Calculations on Al1 B1 Ta1 (100) in Cmcm (9.9 Å thick film) with DFT (PBEsol) yield a surface energy of 3.10 J/m².
With DFT (r2SCAN), we obtain for Hf1 N1 (10-10) in P63/mmc (5.4 Å thick film) (remark: doubtful: the average over energy may be far from the value at the Fermi level itself, and can even change the other way) a density of states within about 0.2 eV of the Fermi level of 0.405 states/eV per atom.
With DFT (r2SCAN), we obtain for the (110) surface of Mo5Pt4 in I4/mmm (17.7 Å film) a surface energy of 2.28 J/m².
With mTASK, we obtain for the (10-10) surface of In2AlPAs2 in P-3m1 (10.0 Å film) a calculated band gap of 0.00 eV.
Calculations on a neutral H interstitial in TlCdSbCl6 in P312 (27-atom cell) with DSH (remark: doubtful) yield a calculated widest gap near the Fermi level of 3.077 eV.
Calculations on Pb3 S2 Se1 (100) in Immm (8.4 Å thick film) with optPBE-vdW yield an ionization potential of 4.77 eV.
With DFT (PBEsol), we obtain for Ge3 Pu1 (111) in Pm-3m (9.7 Å thick film) (remark: not the ground state) a surface energy of 1.03 J/m².
Calculations on an Ag_Mg center in Mg1 Te1 in F-43m (site fraction 1/27) with r²SCAN+D3(BJ) yield a net spin moment of the cell of 1 μB and a largest spin moment on one atom of 0.119 μB.
Calculations on Br2 In1 (001) in Pnna (5.2 Å thick film) with r²SCAN+SOC yield an ionization potential of 6.79 eV.
With r²SCAN+D3(BJ), we obtain for a P_Te center (3-fold site) in sulphotsumoite (Bi3Te2S) (site fraction 1/16) a lattice constant a of 4.302 Å, a lattice constant c of 23.76 Å, a mean distance from the doped site to its 3 nearest neighbours of 2.742 Å and a change in volume per atom of -1.273 %.
Calculations on D022 TaAl3 in I4/mmm with BEEF-vdW yield a density of states within about 0.4 eV of the Fermi level of 0.190 states/eV per atom.
Calculations on a S_Br center in Br2 H1 K1 in I4/mcm (site fraction 1/16) with DFT (r2SCAN) yield a calculated widest gap near the Fermi level of 4.175 eV and a calculated gap between filled and empty levels of 0.417 eV.